| Formula | Space group | Case | experiment | Method | Result |
|---|---|---|---|---|---|
| chalcopyrite-type P2SnZn | - | - | band gap 1.66 eV | hybrid DFT (HSE06) | calculated energy gap 1.73 eV |
| MgN3PZn | No. 8 | superlattice, 1/1 stacking | - | N12 | harmonic average of the effective mass of holes over crystal directions 1.071 m_0 |